## antipolar orthorhombic (Pbca) HfO2 with Al on 6.25% of the cation sites and compensating vacancies on 1.56% of the O sites, clamped to the polar phase's (111) plane at +2% biaxial strain, in its own lowest orientation, one quasi-random Hf30Al2O63 cell
DFT (LDA) results
remark: not checked against measurements
shortest edge of the pseudocubic cell: 4.993 Å
middle edge of the pseudocubic cell: 5.008 Å
longest edge of the pseudocubic cell: 5.189 Å

## m-Hf0.5Zr0.5O2 (P21/c), epitaxially strained to the (101) plane of the polar phase at +3% biaxial strain, in its own lowest-energy orientation, single Hf16Zr16O64 SQS
DFT (PBEsol) results
remark: not checked against measurements
shortest edge of the pseudocubic cell: 5.000 Å
middle edge of the pseudocubic cell: 5.129 Å
longest edge of the pseudocubic cell: 5.185 Å

## ytterbium-doped Hf0.5Zr0.5O2, monoclinic P21/c polymorph, 18.8% cation-site substitution, 4.69% of O sites vacant as compensation, fully relaxed Hf13Zr13Yb6O61 supercell, one special quasi-random structure
r2SCAN+rVV10 results
remark: not checked against measurements; the monoclinic phase is strongly distorted
shortest edge of the pseudocubic cell: 5.179 Å
middle edge of the pseudocubic cell: 5.186 Å
longest edge of the pseudocubic cell: 5.320 Å

## Hf0.5Zr0.5O2, tetragonal, S.G. P42/nmc, 6.25% of cation sites occupied by Si, epitaxially strained to the (111) plane of the polar phase at -3% biaxial strain, in its own lowest-energy orientation, single Hf15Zr15Si2O64 SQS
DFT (LDA) results
remark: not checked against measurements; the tetragonal cell is distorted, and is tetragonal only on average
shortest edge of the pseudocubic cell: 4.998 Å
middle edge of the pseudocubic cell: 5.042 Å
longest edge of the pseudocubic cell: 5.155 Å